Ag<sub>55</sub>Al<sub>8</sub>Mo (P4/mmm, no. 123), (201)-oriented surface, slab: large
functional: r2SCAN
adsorption energy of H2O by r2SCAN: -0.55 eV
adsorption energy of NH3 by r2SCAN: -0.99 eV
adsorption energy of H2O less that of NH3 by r2SCAN: 0.44 eV